r2SCAN+U+rVV10 predicts that KMgMnCl5 (C2/c, no. 15) has an electron mass (along c) of 2.5 m_e, an electron mass (along b) of 4.2 m_e and an electron mass (normal to the bc plane) of 6.6 m_e.
r2SCAN gives Zr4Ni3Pd (Pmm2, no. 25) an interband ε2 (3 eV) of 17 and an interband ε2 (5 eV) of 9.8.
r2SCAN+U shifted to the HSE06 gap predicts that RbVF4·2H2O (C2/c, no. 15) has an onset of direct absorption at 1 per μm of 6.94 eV, a calculated onset above band gap of 3.20 eV, an onset of direct absorption at 10 per μm of 7.47 eV, a direct absorption at 589 nm of 0.00 per μm and an efficiency of an ideal solar cell 0.5 μm thick by direct absorption of 0.1 %.
r2SCAN+rVV10 gives K2Ge3Cl8 (C2/m, no. 12) a distance to the next valence band of 0.00 eV.